{"formula": "Pt₄LaBa", "sg": "No. 216", "xc": "r2SCAN+SOC", "cell volume per atom [Å^3/atom]": 20.5}
{"formula": "Cd₃ZnAs₄O₁₄", "sg": "No. 5", "xc": "DFT (PBEsol)", "formation energy [eV/atom]": -1.30}